Calculated properties

Within r²SCAN+rVV10, SiH4 adsorbed on chlorine-passivated Si0.5Ge0.5(100)-(2×1) surface with a single Cl on every dimer atom (supercell area of 1.22 nm²) (remark: one random arrangement of the alloy) is found to have a closest Si···Cl contact, Si of the molecule to Cl of the surface of 3.62 angstrom.